At the TASK on r²SCAN geometries level, the 4H polytype of SiC (P6₃mc) with antimony substituted for 2.78% of its carbon atoms (1.3×10²¹ dopants per cm³) (dopants: neutral and periodic, site: hexagonal, neighbors: 4 Si, lattice: undoped r2SCAN, site symmetry: 3m, SOC: off) (remark: not checked against measurements; another form is close in energy, and other methods may prefer it; the valence band edge is ill-defined) shows a calculated mean energy of the lowest impurity band in the gap (above the valence band edge) of 0.06 eV, a calculated bottom of the lowest impurity band in the gap (above the valence band edge) of -0.20 eV, a calculated top of the lowest impurity band in the gap (above the valence band edge) of 0.70 eV, a filling of the lowest impurity band in the gap of 100 %, a share on Sb of the lowest impurity band in the gap of 29 % and a share on Sb's neighbors of the lowest impurity band in the gap of 11 %. According to r²SCAN, the 4H polytype of SiC (P6₃mc) with arsenic substituted for 6.25% of its carbon atoms (3.0×10²¹ dopants per cm³) (dopants: neutral and periodic, site: hexagonal, neighbors: 4 Si, lattice: undoped r2SCAN, site symmetry: 3m, SOC: off) (remark: not checked against measurements; another form is close in energy, and other methods may prefer it; its carriers are neither clearly free nor bound; the valence band edge is ill-defined) has a calculated mean energy of the lowest impurity band in the gap (above the valence band edge) of 0.09 eV, a calculated bottom of the lowest impurity band in the gap (above the valence band edge) of -0.68 eV, a calculated top of the lowest impurity band in the gap (above the valence band edge) of 0.73 eV, a filling of the lowest impurity band in the gap of 100 %, a share on As of the lowest impurity band in the gap of 29 % and a share on As's neighbors of the lowest impurity band in the gap of 20 %. At the LAK on r²SCAN geometries level, 4H-SiC (P63mc) with Ge on 2.78% of the C sites (1.3×10²¹ cm⁻³) (periodic array of neutral dopants, site beside 4 Si (quasi-cubic), at the undoped r2SCAN lattice, site symmetry 3m, no spin-orbit coupling) (remark: not checked against measurements; another form is close in energy, and other methods may prefer it; the valence band edge is ill-defined) shows a calculated mean energy of the lowest impurity band in the gap (above the valence band edge) of 0.21 eV, a calculated bottom of the lowest impurity band in the gap (above the valence band edge) of -0.04 eV, a calculated top of the lowest impurity band in the gap (above the valence band edge) of 0.72 eV, a filling of the lowest impurity band in the gap of 100 %, a share on Ge of the lowest impurity band in the gap of 26 % and a share on Ge's neighbors of the lowest impurity band in the gap of 18 %. According to TASK on r²SCAN geometries, 3C-SiC (space group F-43m) doped with 1.5×10²¹ cm⁻³ Sn occupying 3.12% of the C sites (non-SOC calculation, ordered array of neutral impurities, host at its undoped r2SCAN lattice constants) (remark: not checked against measurements; the valence band edge is ill-defined) has a calculated mean energy of the lowest impurity band in the gap (above the valence band edge) of 0.57 eV, a calculated bottom of the lowest impurity band in the gap (above the valence band edge) of 0.40 eV, a calculated top of the lowest impurity band in the gap (above the valence band edge) of 1.11 eV, a filling of the lowest impurity band in the gap of 100 %, a share on Sn of the lowest impurity band in the gap of 34 % and a share on Sn's neighbors of the lowest impurity band in the gap of 21 %.